Calculated properties

* Ag2Cu3NiSn2 (Pmm2), neutral Ni on the Ag site, 32-atom host supercell: DFT-HSE06 mean density of states in a window of roughly ±0.4 eV centred on EF 0.291 states/eV per atom
* BaSr4InAl5 (P-6m2), Ga at the Al position (3-fold site), substitution level 1/20: DFT-PBEsol mean density of states in a window of roughly ±0.4 eV centred on EF 0.595 states/eV per atom
* CaLaPt4 (F-43m), Au at the Pt position, substitution level 1/16: OFR2 (remark: doubtful: it includes the strain energy of another functional's geometry) substitution energy 0.56 eV
* In3GaAs3Sb (P1), neutral Ga interstitial, 32-atom host supercell: r²SCAN+D3(BJ) calculated largest eigenvalue gap in the neighborhood of the Fermi level 0.325 eV, calculated highest occupied to lowest unoccupied eigenvalue gap 0.000 eV
* FrTlCl3 (Fm-3m), (1 1 0) surface, 15.6-Å-thick slab: DFT-PBEsol ionization potential 5.92 eV
* YSbO3 (R3m): DFT-PBEsol electron effective mass 0.68 m₀
* Pd4Ga3Ge (R3), neutral Pd vacancy (next to 5 Ga, 2 Ge and 6 Pd), 32-atom cell: DFT-PBEsol mean density of states in a window of roughly ±0.4 eV centred on EF 0.239 states/eV per atom
* ordered Mg0.5Zn0.5F (R-3m): DFT-r2SCAN cell length a 2.957 angstrom, D_calc 3.294 g/cm³, average nearest-neighbor distance 2.213 angstrom
* thortveitite-type indium disilicate, Bi at the In position, substitution level 1/6: r²SCAN+rVV10 substitution energy 1.43 eV
* CuPS (Pnma), (0 1 0) surface, 5.3-Å-thick slab: r²SCAN+rVV10 surface formation energy 0.64 J m⁻²
* FeInGaO4 (Imma), neutral Ga on the Fe site, 28-atom host supercell, chemical potentials taken from the elemental phases: r²SCAN+rVV10 formation energy -0.06 eV
* TiMo2S5Se, As at the S position (site 1 of 5) in a sheet, substitution level 1/15: DFT-PBEsol (remark: doubtful) work function 5.86 eV
* CdH2F4 (Fddd): DFT-PBEsol E_form -1.90 eV per atom
* Hf6In2S (Fm-3m), (111) surface, 10.5 Å film: DFT-PBEsol work function 4.12 eV
* Sr2NF, (001) film, about 13 Å thick: DFT-PBEsol electron affinity (EA) 1.52 eV
* Sr3SiO5 (tristrontium silicate) (P4/ncc), Mg at the Sr position (6-fold site), substitution level 1/12: DFT-HSE06 substitution energy 1.27 eV
* Ba3Sc4O9 (R-3m), Mn at the Sc position (site 2 of 2), substitution level 1/12: DFT-HSE06 cell length a 5.760 angstrom, c lattice constant 23.71 angstrom, ⟨dNN⟩ (dopant site, 6-fold coordination) 2.046 angstrom, ΔV_atom/V_atom -0.896 %
* YRh2Sn (P6_3/mmc), neutral Sn-site vacancy, 32-atom host supercell, chemical potentials taken from the elemental phases: DFT-PBEsol formation energy 3.88 eV
* Ga3Al4N7 (R-3m): DFT (LDA) (remark: doubtful: it includes the strain energy of another functional's geometry) E_form -1.26 eV per atom
* RhPt2Ga2 (P-3m1), (0001) surface, 10.4 Å film: DFT-HSE06 calculated VBM–CBM gap 0.00 eV
* Ir3Si (I4/mcm), Ge at the Si position, doped with 12.5% germanium: DFT-PBEsol mean density of states in a window of roughly ±0.4 eV centred on EF 0.589 states/eV per atom
* Ag2ZnCoTeO6 (C2): EV93 energy at which optical absorption first reaches 10 per micrometre 3.399 eV, reflectance at 589 nm 15.04 %, index of refraction at 589 nm 2.260, Im(ñ) at 589 nm 0.111, index of refraction at 193 nm 1.696, Im(ñ) at 193 nm 1.103
* YZrZn2 (P4/mmm), (110) surface, 9.6 Å film: DFT-r2SCAN surface formation energy 1.32 J m⁻²
* CsLi3TaNb3S12 (R-3): MACE-MPA-0 (machine-learned potential) Debye temperature ΘD from the average sound velocity 319.2 K